Simulation summary

1. CV₂ (No. 164), -1.2% uniaxial strain along [11-20]: LDA lowest zone-centre optic mode frequency (negative when imaginary) 211.9 cm⁻¹
2. intermetallic MgPd₅ (No. 65), at 3 GPa: PBEsol lowest zone-centre optic mode frequency (negative when imaginary) 130.1 cm⁻¹